| compound | system | theory | remark | E_form from 0.875 perovskite-type CaTiO₃ and 0.125 perovskite-type KNbO₃ [meV per formula unit] |
|---|---|---|---|---|
| perovskite CaTiO₃:K,Nb with 1 K_Ca and 1 Nb_Ti per 8 formula units | single quasirandom configuration, fully relaxed at zero pressure | HSE06 on r²SCAN+rVV10 geometries | not checked against measurements; the perovskite cell's tilts and polarity may come from its cation order | 81.9 |